| Formula | Symmetry | System | Method | Result |
|---|---|---|---|---|
| Al₂Se₅ | I4/m | -2% uniaxial strain parallel to [100] | AM05 | strain energy Es 1.576 meV/atom; axial stress under uniaxial loading (tensile positive) -0.979 GPa |
| Pb₆CdSe₇ | I4/mmm | -0.5% (110) biaxial strain | GFN1-xTB (tight binding) | strain energy Es 0.882 meV/atom; mean in-plane stress σ∥ (positive = tensile) -1.143 GPa |
| HfTaGaC | P3̄m1 | ε_biax = +1% in the (112̄0) plane, all other strains zero | PET-MAD-S 1.6 (machine-learned potential) | strain energy Es 3.545 meV/atom; mean in-plane stress σ∥ (positive = tensile) 3.771 GPa |
| Ta | Im-3m | +1.2% uniaxial strain along [111] | spline MEAM (force field) | strain energy Es 2.049 meV/atom; axial stress under uniaxial loading (tensile positive) 2.934 GPa |